{"formula": "EuHfGe2O7", "sg": "#5", "xc": "HSE", "calculated bandgap energy [eV]": 1.5}